DFT results

Cu2 La1 O4 in C2/c by Boltzmann equation in the hybrid HSE06 → off-diagonal share of the phonon thermal conductivity at room temperature calculated with HSE06 3.00 %, mode-averaged phonon linewidth normalized by frequency at room temperature with the HSE06 hybrid functional 1.3 %
As4 Be1 Ge2 Zn1 in I-42m by Boltzmann equation in the hybrid HSE06 → off-diagonal share of the phonon thermal conductivity at room temperature calculated with HSE06 0.00 %, mode-averaged phonon linewidth normalized by frequency at room temperature with the HSE06 hybrid functional 0.4 %
Mg2 O8 V2 Zn1 in P2₁ by Boltzmann equation in the hybrid HSE06 → off-diagonal share of the phonon thermal conductivity at room temperature calculated with HSE06 20 %, lattice thermal conductivity anisotropy ratio κ_max/κ_min at room temperature (BTE, HSE06) 1.71, HSE06 Boltzmann-transport lattice thermal conductivity κl along the poorest-conducting direction at room temperature 1.74 W/m·K, mode-averaged phonon linewidth normalized by frequency at room temperature with the HSE06 hybrid functional 3.1 %, mean phonon thermal conductivity at room temperature from Boltzmann transport with the HSE06 hybrid functional 2.29 W/m·K